Computed values

TM predicts that HgSb2 [P-3m1] has a density of states within about 0.2 eV of the Fermi level of 0.340 states/eV per atom and a mean Fermi velocity of 9.926 10⁵ m/s.
PBEsol gives Pb2HgSSe2 [I4mm] a density of states within about 0.2 eV of the Fermi level of 0.204 states/eV per atom.
OFR2 predicts that MnCo4Al5 [P4/mmm] has a density of states within about 0.2 eV of the Fermi level of 0.423 states/eV per atom, a spin polarisation near the Fermi level of -24.30 % and a largest spin moment on one atom of 2.101 μB.
r²SCAN predicts that Sc4Fe3Pd [Cmmm] has a density of states within about 0.2 eV of the Fermi level of 0.869 states/eV per atom and a spin polarisation near the Fermi level of -36.21 %.
LDA gives CdSnBi2 [Fm-3m] a density of states within about 0.2 eV of the Fermi level of 0.572 states/eV per atom and a mean Fermi velocity of 8.726 10⁵ m/s.
r²SCAN predicts that ScV2Al4 [I4/mmm] (at 8 GPa) has a density of states within about 0.2 eV of the Fermi level of 0.465 states/eV per atom.
r2SCAN+rVV10 gives NbCu4 [R-3m] a density of states within about 0.2 eV of the Fermi level of 0.433 states/eV per atom.
r²SCAN gives SnZn3 [Pm-3m] (on the lattice of SnNi3) a density of states within about 0.2 eV of the Fermi level of 0.213 states/eV per atom, a mean Fermi velocity of 18.15 10⁵ m/s, a shear modulus (Hill average) of 68.80 GPa, a Young's modulus (Hill average) of 191.4 GPa, an elastic constant C11 of 457.3 GPa and an elastic constant C12 of 212.1 GPa.
HSE06 predicts that Mo2RhCo [P4/mmm] has a density of states within about 0.2 eV of the Fermi level of 0.414 states/eV per atom, a mean Fermi velocity of 8.120 10⁵ m/s, a shear modulus (Hill average) of 165.9 GPa, a Young's modulus (Hill average) of 420.0 GPa, an elastic constant C11 of 620.5 GPa and an elastic constant C12 of 104.7 GPa.
PBEsol gives NbWCN [Pm] (-0.5% biaxial strain in the (001) plane) a density of states within about 0.2 eV of the Fermi level of 0.294 states/eV per atom.
AM05 gives Co3Ni [P63/mmc] a density of states within about 0.2 eV of the Fermi level of 0.644 states/eV per atom, a spin polarisation near the Fermi level of -51.67 % and a largest spin moment on one atom of 1.718 μB.
OFR2 predicts that MgHf2Pt4Zn [R-3m] (-1.2% uniaxial strain along [0001]) has a density of states within about 0.2 eV of the Fermi level of 0.478 states/eV per atom.